Computed values

| Crystal | Space group | System | Functional | Remark | Result |
|---|---|---|---|---|---|
| (110)-oriented IrRhCoAl₃ surface | P4mm, no. 99 | 4.2 Å thick film | r2SCAN+rVV10 | - | net magnetic moment 0.23 μB/atom |
| (11-20)-oriented trigonal potassium hexahydridosilicate surface | - | 10.6 Å thick film | MS1 | - | ionization energy 4.06 eV |
| MnFeS2 | P-4m2 | sheet, 1 layer | DFT (LDA) | - | work function 5.25 eV |
| ordered LaSi₀.₁₂₅Ge₀.₈₇₅ | Cm, no. 8 | - | DFT (r2SCAN) | - | formation energy -0.91 eV/atom |
| L12 Pt₃Ag | - | Mo-for-Pt substitution, 1 of 24 replaced | DFT-PBEsol | doubtful | substitution energy -0.39 eV |
| Cs₂PtF₄Cl₂ | I4/mmm, no. 139 | - | SevenNet-0 (machine-learned potential) | - | shear modulus (Hill average) 4.39 GPa; Young's modulus (Hill average) 11.76 GPa; elastic constant C11 29.21 GPa; elastic constant C12 9.12 GPa; elastic constant C13 6.74 GPa; elastic constant C33 14.29 GPa |
| (100)-oriented Ca₂Bi₃ surface | C2/m, no. 12 | 12.0 Å thick film | DFT-PBEsol | - | computed band gap 0.00 eV |
| Ti₅In₃ | P6₃/mcm, no. 193 | neutral Ti vacancy (8-fold site), 32 atoms/cell | hybrid DFT (HSE06) | - | density of states within about 0.4 eV of the Fermi level 0.808 states/eV per atom |
| (110)-oriented IrCo₂Ni₂Al₅ surface | P4mm, no. 99 | 4.1 Å thick film | DFT-PBEsol | doubtful | density of states within about 0.2 eV of the Fermi level 0.813 states/eV per atom |
| (110)-oriented Cs₂AgGaCl₆ surface | Fm-3m, no. 225 | 10.8 Å thick film | DFT (LDA) | doubtful: it includes the strain energy of another functional's geometry | surface energy 0.29 J/m2 |
| Ga2Al10SiAs5Sb6 | Cm | far pair | DFT-PBEsol | doubtful: the reference from which the result counts may be unsound | interaction energy of the pair (negative for attraction) 0.136 eV |
| open-framework elemental silicon (Si24) | Cmcm, no. 63 | substitutional Be impurity (site 2 of 3), 4.17% Be doping | DFT (r2SCAN) | - | lattice constant a 3.730 Å; lattice constant b 10.74 Å; lattice constant c 12.77 Å; mean distance from the doped site to its 4 nearest neighbours 2.283 Å; change in volume per atom -1.788 % |